TiNbAlC in P-6m2 was studied in GGA-PBEsol (remark: without LO-TO splitting), where its highest Γ-point phonon frequency equals 659 cm⁻¹. tetragonal Ta<sub>3</sub>HfC<sub>4</sub> in #123 was studied in PET-OMAD-S (machine-learned potential) (remark: without LO-TO splitting), where its highest Γ-point phonon frequency equals 658 cm⁻¹. Within GGA-PBEsol, trigonal GaAl<sub>2</sub>PSb<sub>2</sub> in #156 (remark: without LO-TO splitting) is found to have a highest Γ-point phonon frequency of 410 cm⁻¹. B2 AuZn in #221 (at a pressure of 10 GPa) was studied in r²SCAN (remark: without LO-TO splitting), where its highest Γ-point phonon frequency equals 165 cm⁻¹.